DFT results

Q: What does r²SCAN give for CrV2Te4 in Cm, monoclinic?
A: The d ln M/d ln V is 0.33 and the bulk modulus under hydrostatic loading is 55.7 GPa.

Q: What does r²SCAN give for Sc5Zr in P-62m, hexagonal?
A: The d ln M/d ln V is 1.98 and the bulk modulus under hydrostatic loading is 61.3 GPa.

Q: What does r²SCAN give for Y3Co2Cu in P4/mmm, tetragonal?
A: The d ln M/d ln V is 1.18 and the bulk modulus under hydrostatic loading is 74.1 GPa.

Task: estimate the r²SCAN result for ScMn6Sn2Ge4 in P6/mmm, hexagonal.
Answer: d ln M/d ln V 1.30 and bulk modulus under hydrostatic loading 105 GPa

Q: What does r²SCAN give for MoCr3 in Fm-3m, cubic?
A: The d ln M/d ln V is 2.15 and the bulk modulus under hydrostatic loading is 150 GPa.

Task: estimate the r²SCAN result for zeta-Mn2N in Pbcn, orthorhombic.
Answer: d ln M/d ln V 0.90 and bulk modulus under hydrostatic loading 110 GPa

Task: estimate the r²SCAN result for Ta2CrFe3 in R-3m.
Answer: d ln M/d ln V 3.42 and bulk modulus under hydrostatic loading 197 GPa

Q: What does r²SCAN give for NbMnAs in P-62m, hexagonal?
A: The d ln M/d ln V is 1.33 and the bulk modulus under hydrostatic loading is 149 GPa.

Q: What does r²SCAN give for Fe3ZnC in R-3m?
A: The d ln M/d ln V is 0.86 and the bulk modulus under hydrostatic loading is 160 GPa.

Task: estimate the r²SCAN result for V6Cr5Al in Immm, orthorhombic.
Answer: d ln M/d ln V 5.30 and bulk modulus under hydrostatic loading 126 GPa

Q: What does r²SCAN give for Sr2MnPt3Sn4 in P-4m2, tetragonal?
A: The d ln M/d ln V is 0.38 and the bulk modulus under hydrostatic loading is 85.2 GPa.

Q: What does r²SCAN give for Ti8Ge2Sb in C2/m, monoclinic?
A: The d ln M/d ln V is 2.87 and the bulk modulus under hydrostatic loading is 119 GPa.